Calculated properties

According to r2SCAN+rVV10, lanthanum and germanium co-doped monoclinic Hf0.5Zr0.5O2 (P21/c) on 12.5% and 6.25% of cation sites respectively, with 3.12% of O sites vacant for charge compensation (fully relaxed Hf13Zr13La4Ge2O62 supercell, one special quasi-random structure) has a mean Bader charge of La of 2.15 e, a mean Bader charge of Hf of 2.71 e, a mean Bader charge of Zr of 2.67 e, a mean Bader charge of Ge of 2.49 e and a mean Bader charge of O of -1.35 e. At the r2SCAN+rVV10 level, antipolar o-HfO2 (Pbca) with 12.5% of cation sites occupied by La and 6.25% by W (fully relaxed Hf26La4W2O64 supercell, one special quasi-random structure) shows a mean Bader charge of La of 2.15 e, a mean Bader charge of Hf of 2.72 e, a mean Bader charge of W of 3.11 e and a mean Bader charge of O of -1.34 e.